Computed values

Compound	Symmetry	Theory	Remark	ω_max(Γ) [cm^-1]
ScTe2	#71	SevenNet-l3i5 (machine-learned potential)	without LO-TO splitting	221
Y2Mg3Si2	C2/m	DFT-PBEsol	without LO-TO splitting	389
Sn7Si5	#6	PET-MAD-S 1.6 (machine-learned potential)	without LO-TO splitting	447
La2Fe4RhB4	Fmmm	MACE-MPA-0 (machine-learned potential)	without LO-TO splitting	592